We ran r2SCAN on C on O's site with added H near the interface of amorphous Al2O3 on amorphous InGaZnO4 (3.5 Å into the amorphous InGaZnO4 from interface 2) (remark: one site in one model; one charge is only metastable; the glass itself may hold the carrier; the passivant doesn't stay bonded at the defect; includes a wider rearrangement of the stack; an unsure charge correction; the same calculation in HSE06 missed its lab check) and found that its (+5/+1) charge transition level above the VBM of amorphous InGaZnO4 is 1.77 eV.
When V_O–S complex near the a-SiO2/a-InGaZnO4 interface (depth in a-InGaZnO4 = 3.3 Å, relative to interface 1) is calculated with HSE06 (remark: one site in one model; one charge is only metastable; the glass itself may hold the carrier; this method missed its lab check), the (+2/+1) charge transition level above the VBM of amorphous InGaZnO4 is 2.74 eV.